## TiSn7O16 [Immm]
HSE06 results
net magnetization: 0.00 μB per atom

## tetragonal LaZnGeO [P4/nmm, No. 129]
r2SCAN results
net magnetization: 0.00 μB per atom

## TlAg2AlTe4 [I-4]
r2SCAN+rVV10 results
net magnetization: 0.00 μB per atom

## tetragonal LuAg₂ [I4/mmm, No. 139]
r2SCAN+rVV10 results
net magnetization: 0.00 μB per atom